YSeCl (Pmmn)
functional: r²SCAN+rVV10
volume: 28.5 Å^3/atom

NaSnTeI (P4/nmm, tetragonal)
functional: derived from G0W0@r²SCAN
calculated fundamental band gap from G₀W₀: 0.83 eV

LaZrZn2 (P4/mmm)
functional: DFT (r2SCAN)
density: 6.83 g/cm^3
E_coh: 3.41 eV per atom
D(E_F): 0.71 per eV per atom

Au2Ga2Te (I4/mmm, tetragonal)
functional: DFT (PBEsol)
volume: 19.9 Å^3/atom

PbHgI4 (P1, triclinic)
functional: a switching path (energies and Berry phases in r²SCAN+rVV10)
intrinsic coercive field: 1.5 MV/cm

Ca2HgAs2 (Cmc2_1, orthorhombic)
functional: hybrid DFT (HSE06)
volume: 25.5 Å^3/atom

HfAuSn (P6_3mc, hexagonal)
functional: DFT (r2SCAN)
volume: 20.7 Å^3/atom

CsI2Br (Pnma)
functional: r²SCAN+rVV10
magnetization M: 0.00 μ_B/atom

LaBiO2Cl2 (P4/nmm, tetragonal)
functional: r²SCAN+D4
density: 6.56 g/cm^3
decomposition energy (negative if stable): 35 meV atom⁻¹

octalithium plumbate (R-3, rhombohedral)
functional: DFT (r2SCAN)
conduction-band density of states effective mass: 0.75 mₑ
effective electron mass m_n* in the direction of lowest mass: 0.69 mₑ
effective electron mass m_n* in the direction of largest mass: 0.83 mₑ
vertical energy gap from the conduction band edge to the next band up: 4.85 eV
valence-band DOS effective mass: 10.06 mₑ
m_h* along the lightest direction: 1.99 mₑ

cubic Laves phase HfZn2
functional: DFT (r2SCAN)
magnetization M: 0.34 μ_B/atom

zinc silicate (I-4, tetragonal)
functional: DFT (r2SCAN)
magnetization M: 0.00 μ_B/atom